Calculated properties

| Formula | Space group | Method | Result |
|---|---|---|---|
| orthorhombic HfZrV₄ | #22 | r2SCAN meta-GGA | largest sphere-integrated spin magnetic moment 1.17 Bohr magnetons; altermagnetic stabilisation energy, min E_other − min EAM -1.7 meV per magnetic atom |
| orthorhombic RbHgICl₂ | #59 | r2SCAN + spin-orbit coupling | valence-band spin splitting Δv 0.00 meV; valence-band spin-splitting constant 0.00 eV Å; energy separation of the spin-split conduction bands 0.00 meV; SOC-induced spin-splitting parameter α (conduction band) 0.00 eV Å |